Computed values

rSCAN gives Zn3Al (Pm-3m) a mean atomic volume of 14.9 A^3/atom.

DFT (PBEsol) gives ZrSi₂Ge₃ (No. 156) a mean atomic volume of 23.3 A^3/atom.

r2SCAN meta-GGA gives Cd₂Sc₃InO₈ (No. 166) a mean atomic volume of 13.2 A^3/atom.

HSE06 hybrid DFT predicts that Y2AlInO6 (Cm) (-3% biaxial strain in the (100) plane) has a mean atomic volume of 12.3 A^3/atom.